DFT results

ordered Rb₀.₂K₀.₈F (C2/m) by GGA-PBEsol → B0 32 GPa
Ca2MgAu (P4/mmm) by GGA-PBEsol → B0 34 GPa